Simulation summary

r2SCAN+rVV10 gives orthorhombic BaCu2GeSe4 (space group No. 23) ((001)-plane biaxial strain: -0.75%) a computed band gap of 0.23 eV. Experiment gives unstrained BaCu2GeSe4 (trigonal, P31) a band gap of 1.88 eV (single crystal).
PBEsol gives Ba3Sr2SnS6 (space group C2) (remark: without LO-TO splitting) a top optical phonon of 239 cm⁻¹.
HSE06 predicts that trigonal NbWGeC3 (space group No. 156) has an elastic constant C33 of 429.9 GPa, an elastic constant C44 of 53.09 GPa, a Poisson's ratio (Hill average) of 0.324, a longitudinal speed of sound in a polycrystal of 6.393 km/s, a transverse speed of sound in a polycrystal of 3.264 km/s and an elastic Debye temperature of 464.9 K.
optB88-vdW gives cubic MgO2 a volume of 9.6 Å³ per atom.
vdW-DF-cx predicts that tetragonal CdSnZn2Te4 (space group No. 82) has a lowest optical phonon at the zone centre (negative if imaginary) of 18.53 cm⁻¹.
PET-OMAD-S (machine-learned potential) predicts that monoclinic Ba2SrCaS4 (space group No. 10) has a shear modulus (Hill average) of 29.53 GPa, a Young's modulus (Hill average) of 73.56 GPa, a Poisson's ratio (Hill average) of 0.245, a longitudinal speed of sound in a polycrystal of 4.722 km/s, a transverse speed of sound in a polycrystal of 2.743 km/s and an elastic Debye temperature of 298.2 K.
HSE06 predicts that Pt3Al (space group Pm-3m) (-2.4% biaxial strain in the (001) plane) has a volume of 14.3 Å³ per atom.
PET-OMAD-S (machine-learned potential) predicts that tetragonal SrCuSF (space group No. 129) has a bulk modulus of 72 GPa.
LAK gives tetragonal In2Ga2BSb5 (space group No. 119) a density of states within about 0.2 eV of the Fermi level of 0.030 states/eV per atom.
PBEsol predicts that trigonal ScCuS2 (space group No. 156) has an energy of formation of -1.36 eV per atom.
PET-OMat-S (machine-learned potential) gives orthorhombic CaO2 (space group No. 71) ((100)-plane biaxial strain: -0.75%) an energy relative to the unstrained cell of 0.714 meV/atom and a mean in-plane stress, positive in tension of -1.165 GPa.
LDA predicts that tetragonal Na2CsNbO4 (space group No. 121) (ε_biax = -3% in the (001) plane, all other strains zero) has an energy relative to the unstrained cell of 14.37 meV/atom and a mean in-plane stress, positive in tension of -4.945 GPa.
r2SCAN gives trigonal Cd2HgS2Te (space group No. 156) an energy of formation of -0.51 eV per atom.
HSE12 gives Ca2CdNSb (space group P4/mmm) a density of states within about 0.2 eV of the Fermi level of 0.036 states/eV per atom, a shear modulus (Hill average) of 49.97 GPa, a Young's modulus (Hill average) of 120.6 GPa, an elastic constant C11 of 129.1 GPa, an elastic constant C12 of 23.79 GPa and an elastic constant C13 of 44.58 GPa.
MACE-MPA-0 (machine-learned potential) gives rhombohedral In4PAs2Sb (space group No. 160) an energy of formation of -0.18 eV per atom.
optB88-vdW predicts that tetragonal Cu3AsSe4 (space group No. 121) (shear strain of +4.5% between the [110] and [001] directions) has a computed band gap of 0.00 eV. As measured, unstrained Cu3AsSe4 (I-42m) has a band gap of 0.88 eV (298 K).